DFT results

Q: What does r2SCAN+rVV10 give for a single W adatom on Cu(100) with 0.25 ML Sn substituted into the top layer (remark: this method missed its lab check on metal adatoms; the added element's arrangement is assumed; one such structure, met by chance)?
A: The adsorption energy from the free atom, once it has entered or rearranged the surface is -5.570 eV.